First-principles data

We ran DFT-r2SCAN on a Si dopant on a Hf site next to interstitial O (Si$_\text{Hf}$–O$_\text{i}$) in HZO (space group Pc, No. 7) (polar orthorhombic phase, alternating Hf and Zr (001) planes, +2 charge state, 4-fold coordinated O site, C1 symmetry) and found that its interatomic distance d_Si–O from the defect Si, averaged over 3 adjacent O atoms is 1.643 Å, its minimum O-O bond distance at the defect site is 1.464 Å, its d(O–O), 2nd shortest at the defect is 1.471 Å and its net μ$_{spin}$ is 0 Bohr magnetons.